Formula; Symmetry; Case; Theory; Remark; Result
exchange reaction WCl6(g) + Zn(C2H5)2(g) → W(C2H5)Cl5(g) + Zn(C2H5)Cl(g); -; -; r²SCAN-D4//ωB97X-D3(BJ); not checked against measurements; ΔH_rxn at 298 K -52.0 kJ/mol
pair of neutral Br and Bi atoms in vacuum; -; head-on impact, CM-frame energies, lowest electronic state obtained; scalar-relativistic LDA; "not checked against measurements; lacks spin-orbit coupling, which matters here"; "apsis of the collision at 1 eV 1.970 Å; apsis of the collision at 3 eV 1.896 Å; apsis of the collision at 10 eV 1.734 Å; apsis of the collision at 30 eV 1.512 Å; apsis of the collision at 100 eV 1.223 Å"
beta-gallium oxide; -; substitutional calcium on the gallium site, ground-state configuration in each charge state; HSEsol; not checked against measurements; "lowest eigenvalue of the elastic dipole tensor in charge state -1, with the Fermi level at the VBM (positive for lattice expansion) 13.0 eV; intermediate principal value of the elastic dipole tensor (positive = expansive) for charge state -1, Fermi level at the VBM 13.8 eV; largest principal value of the elastic dipole tensor in charge state -1 with the Fermi level at the VBM (positive for lattice expansion) 16.7 eV"
Si on the Hf sublattice at the 180° domain boundary on (010) in polar orthorhombic HfO2 (Pca2_1, No. 29); -; opposite tetragonal-mode signs in the two domains, no polar-layer offset (locally Pbca), q = 0, defect at nonpolar parent coordinates (0, 0, 0), 106 Å² of DW per defect; HSE06 on r²SCAN+rVV10 geometries; not checked against measurements; "trapping energy of the defect at the domain wall, positive if attractive 0.007 eV; magnitude of ΔE between the domains on either side of the wall 0.002 eV"
an O vacancy with added S near the interface of amorphous SiO2 on amorphous InGaZnO4; -; 1.2 Å into the amorphous InGaZnO4 from interface 2; HSE06; "one site in one model; shallow levels aren't counted"; q for E_VBM ≤ EF ≤ E_CBM in a-InGaZnO4 0.00 e
luberoite (Pt5Se4); -; after r2SCAN structural relaxation, unit cell with b < a < c; r²SCAN + Boltzmann transport with a constant mean free path; "this method missed its lab check; the bands' parts of the mean Hall coefficient nearly cancel, so unequal scattering could change even its sign"; low-field ordinary Hall constant at 295 K, averaged over field directions (positive if hole-like) 2.67 ×10⁻¹⁰ m³/C
Ga,F-codoped t-ZrO2 (P42/nmc) with 3.12% Ga on the cation sublattice and 1.56% F on the anion sublattice; -; unstressed, disorder represented by a single Zr31GaO63F quasirandom cell; r²SCAN+rVV10; not checked against measurements; "smallest of the three pseudocubic lattice parameters 5.078 Å; middle pseudocubic lattice parameter 5.079 Å; largest pseudocubic lattice parameter 5.208 Å"
Al2O3 on As-terminated In0.5Ga0.5As(001); -; model's 2 Al atoms bonded to six O in the amorphous Al2O3 in a stack; PBEsol on HSE06 geometries; "atoms' shifts narrowly missed their lab check; one small model of the interface; the alloy is an ordered stand-in; the frozen core made Al's shifts 12% off in test molecules"; "mean initial-state ΔBE(Al 2p) relative to the a-Al2O3 interior average -0.08 eV; minimum Al 2p binding energy shift without final-state screening, measured from the average line inside the amorphous Al2O3 -0.11 eV; maximum initial-state Al 2p XPS chemical shift, measured from the mean peak position inside the amorphous Al2O3 -0.04 eV"
amorphous Ga-Zn-O with Ga:Zn = 1:5; -; "Zn atom (bonded to 4 O; 3.52 Å from the defect) at an O vacancy (charge 0; the missing O was bonded to 4 Zn; nearest metals Zn at 1.5 Å, Zn at 1.7 Å, Zn at 2.0 Å, Zn at 2.1 Å and Zn at 2.8 Å)"; r²SCAN; "such values missed their lab check; a learned potential made the glass"; "nuclear quadrupole coupling constant C_Q of ⁶⁷Zn -17.5 MHz; electric-field-gradient (EFG) asymmetry η 0.57"
wurtzite aluminum nitride; #186; substitutional chlorine on the nitrogen site, charge +2, atom: Al with 3 N at 1.82 to 1.83 Å and 1 Cl at 2.29 Å, 2.3 Å from the defect; PBEsol ΔSCF on r²SCAN geometries; such values missed their lab check, which had only other elements; ΔEB(Al 2p) relative to the perfect crystal 1.49 eV
alumina (Al2O3); -; O recoil, corundum lattice, primary knock-on atom with 4 bonds to Al, 190-atom simulation cell at 0 K, initial velocity roughly 3° off one bond, towards the bond partner, 3° from the direction of a bonded neighbour and 120° to the c axis, impact parameter 0.1 Å for the Al atom 1.9 Å ahead, one run at a recoil energy of 42.8 eV; PBEsol on r²SCAN geometries; not checked against measurements; max. PE over trajectory frames (perfect lattice taken as zero) 29.66 eV
the reaction Ru(tmm)(CO)3* → Ru(CO)3* + tmm* on Al-terminated RuAl(100); -; tmm: trimethylenemethane; harmonic transition-state theory on rev-vdW-DF2; "this method missed its lab check on barriers; DFT didn't follow the whole path"; "log10(k1/s⁻¹), forward step, T = 200 °C 10.2; log10(k1/s⁻¹), forward step, T = 300 °C 10.7; log10(k1/s⁻¹), forward step, T = 400 °C 11.0; base-10 logarithm of the per-site reverse rate constant in s⁻¹ at 300 °C and unit coverages -14.2; log10 of the reactive sticking coefficient at 300 °C 0.0"